[HSE06] rutile stannic oxide, Cd replacing Sn (Cd_Sn), charge -1, spin 1/2, about C2h symmetry, nucleus: Sn with 6 O at 1.99 to 2.08 Å, 2.04 Å from the atom with the most spin, mean of 2 alike (remark: the isotropic part lacks core polarization): a_iso(¹¹⁹Sn) = 163 MHz, anisotropic ¹¹⁹Sn hyperfine coupling constant b (A∥ = a + 2b) = 1.04 MHz